First-principles data

MnTcO3 (R32) was studied in HSE06 hybrid DFT, where its V/N equals 11.2 Å³ per atom.
LiFe2F6 (C2) was studied in r2SCAN+U, where its heat of formation equals -2.72 eV atom⁻¹.
Within PBE force theorem, Monte Carlo, Mn2Co3NiGe2 (P-4m2) (transition: Curie) is found to have a magnetic ordering temperature TC (force theorem) of 852 K.
La2CI2 (R-3m) was studied in rev-vdW-DF2, where its ρ_calc equals 5.80 g/cm^3.
Os2Al3 (I4/mmm) was studied in DFT (PBE), where its V/N equals 13.9 Å³ per atom.
Si2O3(SO4) (C2221) was studied in HSE06 hybrid DFT, where its calculated Eg equals 7.50 eV.
Within PBEsol+DMFT at 600 K, paramagnetic, Ba2FeWO6 (P-6m2) (double counting: following, kelvin: 600) is found to have a charge gap of the paramagnetic DMFT solution of 1.2 eV, a DMFT long-time local moment along one axis in the paramagnetic state, maximum over sites of 4.7 μB and a largest equal-time local moment ⟨m_z²⟩^(1/2) from dynamical mean-field theory (DMFT) of 4.73 μB.
EuSi2 (I41/amd) was studied in r2SCAN meta-GGA, where its calculated Eg equals 0.00 eV.